{"compound": "La4Si2O7Se3", "space_group": "I41/amd", "method": "r²SCAN", "volume [Å³ per atom]": 17.4}
{"compound": "ordered Sn0.2Ge0.8", "space_group": "I4_1/a, #88", "method": "r2SCAN+rVV10", "energy of formation [eV per atom]": 0.02}
{"compound": "GaN9Sc9", "space_group": "P4/mmm, #123", "method": "r²SCAN", "shear modulus [GPa]": 141, "Young's modulus [GPa]": 336}
{"compound": "Dy4Ge6Mg7", "space_group": "C2/m, #12", "method": "r²SCAN", "density [g/cm³]": 5.68, "energy above competing phases [meV/atom]": 35, "states at Fermi level [per eV per atom]": 0.40}
{"compound": "As10H8La12N4", "space_group": "P1, #1", "system": "(001) face", "method": "r2SCAN+D4", "remark": "may be polar", "surface energy [J/m²]": 0.31}
{"compound": "CsHf4Sc10Te24", "space_group": "C2/m, #12", "method": "r2SCAN+rVV10", "shear modulus [GPa]": 14, "Young's modulus [GPa]": 34}
{"compound": "Al2BeSi3ThY", "space_group": "P6_3mc, #186", "method": "r²SCAN", "bulk modulus [GPa]": 96}
{"compound": "Sc2BiAs", "space_group": "P4/nmm", "method": "r²SCAN", "energy of formation [eV per atom]": -1.16}
{"compound": "LiCoAl2", "space_group": "P4/mmm", "method": "r²SCAN", "net moment [μB per atom]": 0.00}
{"compound": "HfTe4", "space_group": "P4/mcc, #124", "method": "r2SCAN+rVV10", "volume [Å³ per atom]": 31.3}
{"compound": "Nb3SeS4", "space_group": "P3m1", "method": "r2SCAN+rVV10", "volume [Å³ per atom]": 19.0}
{"compound": "KBa6SrBi3Te3", "space_group": "R3", "method": "r2SCAN+rVV10", "shear modulus [GPa]": 16, "Young's modulus [GPa]": 41}